formula	system	functional	remark	BE(C 1s) relative to E_vac of the surface prior to adsorption (single-line experimental calibration) [eV]
hydroxylated monoclinic HfO2(-111) slab carrying 2.3 terminal OH groups, 2.3 bridging OH groups and 2.3 H2O molecules per square nanometer of surface	C atom (in C9H17N2Zr; bonded to 3 H and N; one of 4 alike) of the adsorbed product of the step O-H* + ZrCp(NMe2)3 → O-Zr(C5H5)(NMe2)2* + HNMe2, 0.76 nm⁻² coverage	HSE06 ΔSCF on r2SCAN+rVV10 geometries	its lab check passed, but had no case like this; the product may have lower forms	290.06